hexagonal FeMnP | r2SCAN meta-GGA (remark: metallic, and in good metals electrons carry most of the heat) | ratio of bulk to shear moduli (K/G) 1.71 | longitudinal acoustic velocity 7.03 km/s | transverse sound velocity 4.03 km/s | mean acoustic wave velocity 4.48 km/s | Debye temperature 590 K | amorphous limit of the lattice thermal conductivity 1.6 W/(m·K)
orthorhombic PtFe2 [#71] | r2SCAN meta-GGA | saturation magnetization 1.88 T | spin polarization at the Fermi level -55 %
orthorhombic Cu3PtPd4 [#71] | r2SCAN meta-GGA | 400–700 nm absorption cross section per volume of a sphere in water in the small-particle limit 18 μm²/μm³ | 700–1350 nm absorption cross section per volume of a sphere in water in the small-particle limit 3.4 μm²/μm³
tetragonal Hf5ScSi4 [#83] | r2SCAN meta-GGA | distance between nearest silicon atoms 2.46 Å | minimum hafnium–silicon bond distance d_min 2.74 Å | minimum scandium–silicon bond distance d_min 2.77 Å